First-principles data

Mg3Se2S (space group Cmc21), +0.5% biaxial strain in the (010) plane
functional: HSE06@PBE
calculated lowest direct band-gap energy E_dir: 3.799 eV